Computed values

Compound & Symmetry & System & measured & Method & Remark & Result \\
\hline
RhPt3Pd3 & R-3 & neutral palladium monovacancy (VPd), relative to the pure elements, supercell of 28 atoms & - & DFT-PBEsol & - & E_f 1.30 eV \\
strontia (SrO) & P6_3/mmc & (10-11) facet, d_slab = 11.9 Å & SrO (Fm-3m): electron affinity 1 eV & rMS-RPBEl & - & EA 1.98 eV \\
NiAl2(100) surface & I4/mmm & d_slab = 10.0 Å & - & DFT-PBEsol & - & surface energy γ 1.71 J/m^2 \\
V5W4Cr & P4/mmm & (110) surface, 8.5 Å film & - & vdW-DF-cx & doubtful: it includes the strain energy of another functional's geometry & surface energy γ 3.42 J/m^2 \\
Mn8Si(110) surface & I4/mmm & d_slab = 10.4 Å & - & DFT-PBEsol & doubtful & mean nearest-neighbour distance 2.381 Å; film thickness t from the outermost nuclear positions 8.918 Å; shortest interatomic distance d_min 2.321 Å \\
CaYIr & - & slab cut parallel to the (110) plane, ≈7-Å-thick layer & - & N12-SX & doubtful: the gap is so narrow that the bands may be crossed or inverted & calculated lowest direct band-gap energy E_dir 0.106 eV \\
Sc5Si2Te2 & Cmce & - & - & DFT (r2SCAN) & - & length of lattice vector a 14.35 Å; unit cell dimension b 7.316 Å; cell length c 7.331 Å; mass density 4.628 g/cm^3; mean nearest-neighbour distance 2.795 Å; shortest interatomic distance d_min 2.701 Å \\
chromium metal (Cr) & Im-3m & lead substitutional (PbCr), on 1 of 32 sublattice sites & - & r²SCAN+rVV10 & doubtful: it includes the strain energy of another functional's geometry & substitution energy E_sub 3.22 eV \\
Zr5Rh4Cu(110) surface & P4/mmm & d_slab = 4.6 Å & - & PET-OMAD-S (machine-learned potential) & - & surface energy γ 1.41 J/m^2 \\
MgLaZn2In & I-4m2 & - & - & MS0 & - & calculated band-gap energy 0.00 eV \\
Ca3MgAg2 & P4/mmm & (101) surface, 10.4 Å film & - & hybrid DFT (HSE06) & - & DOS within ~0.2 eV of E_F 0.590 states/eV per atom \\
CaZr5N6(010) surface & C2/m & d_slab = 9.7 Å & - & HISS & - & calculated band-gap energy 0.00 eV \\
Hf4Co7Ge3Si3 & R3m & neutral cobalt-on-germanium antisite (CoGe), relative to the pure elements, supercell of 34 atoms & - & SevenNet-0 (machine-learned potential) & - & E_f 0.99 eV \\
Ca2CoIn8 & P4/mmm & neutral calcium monovacancy (VCa), 33-site supercell & - & DFT (r2SCAN) & - & DOS within ~0.4 eV of E_F 0.456 states/eV per atom \\
Y3IrRhPtZn3 & P3 & - & - & DFT-PBEsol & - & DOS within ~0.4 eV of E_F 0.556 states/eV per atom \\
Hf6CN2 & P-31m & - & - & DFT (LDA) & - & DOS within ~0.2 eV of E_F 0.888 states/eV per atom \\
Pt3Au2Cu4 & C2/m & - & - & BEEF-vdW & - & DOS within ~0.2 eV of E_F 0.380 states/eV per atom \\
Zr4GeP2 & P2_1/m & neutral phosphorus monovacancy (VP), relative to the pure elements, supercell of 28 atoms & - & DFT-PBEsol & - & E_f 3.72 eV \\
Sc7Si2Te2 & Imm2 & gallium atom occupying a silicon lattice site (GaSi), on 1 of 6 sublattice sites & - & SevenNet-0 (machine-learned potential) & - & substitution energy E_sub 0.52 eV \\
YbCeSe3(100) surface & Cmcm & d_slab = 8.0 Å & - & DFT (r2SCAN) & 4f levels left out & IP 5.19 eV \\
ordered CoGa0.75Al0.25(110) surface & P4/mmm & d_slab = 4.0 Å & - & HISS & - & total magnetic moment per atom 0.85 μB/atom \\
MoRu4Co & P-6m2 & (11-20) surface, 8.1 Å film & - & vdW-DF2 & doubtful: it includes the strain energy of another functional's geometry & surface energy γ 2.31 J/m^2 \\
ordered MoS1.25Se0.75 & P3m1 & antimony atom occupying a sulfur lattice site (SbS) (site 1 of 5), dopant: Sb, 20% & - & HSE06+D3(BJ) & - & calculated HOMO-LUMO gap 0.000 eV \\
SrCa5Zn6 & C2/m & neutral zinc monovacancy (VZn) (next to 7 Ca, 1 Sr and 6 Zn), relative to the pure elements, supercell of 36 atoms & - & MACE-MPA-0 (machine-learned potential) & - & E_f 0.69 eV \\
Cs2AuCdO(010) surface & P2_1/m & d_slab = 4.9 Å & - & hybrid DFT (HSE06) & - & EA 1.47 eV \\
Mg2GeSe4 & Fd-3m & - & - & PBEsol+D3 & doubtful: it includes the strain energy of another functional's geometry & heat of formation -0.78 eV/atom \\
Ca6Cu2Au & P-31m & - & - & DFT (LDA) & doubtful: it includes the strain energy of another functional's geometry & heat of formation -0.15 eV/atom \\
InAl2NP2(100) surface & Imm2 & d_slab = 9.4 Å & - & DFT-PBEsol & - & EA 4.21 eV \\
Rb3NiO2 & - & slab cut parallel to the (100) plane, ~9 Å thick, outermost Rb replaced by Na & - & hybrid DFT (HSE06) & - & largest local magnetic moment (spin contribution) 0.981 μ_B \\
Ga5Al3N8 & R3m & Eu substituting for Al (site 2 of 3), 16.7% Eu & - & DFT-PBEsol & - & calculated maximum bandgap in the neighbourhood of the Fermi energy 1.299 eV; calculated HOMO-LUMO gap 0.000 eV \\
RaBiO2I & Cmcm & - & - & DFT-PBEsol & - & volume per atom 25.9 Å³ per atom \\
CsPbTlBr6(11-20) surface & P312 & d_slab = 7.5 Å & - & hybrid DFT (HSE06) & - & calculated band-gap energy 2.92 eV \\